DFT results

Formula, Symmetry, Method, Result
AuGe2S2, "C2/m, No. 12", r²SCAN+rVV10, "ħω_p (intraband, unscreened) 2.39 eV; minimum unscreened plasma energy over polarizations 0.84 eV; energy of the lowest plasmon mode 18.23 eV; opaque-surface solar absorptance α_sol 62 %; T_vis of a 10 nm film 37 %; bandwidth of hyperbolic dispersion 0.24 eV"
NaLi2RhCl6, "R3, No. 146", DFT-r2SCAN, m* of holes parallel to the (001) plane 3.9 mₑ; effective mass of holes in the c direction 3.1 mₑ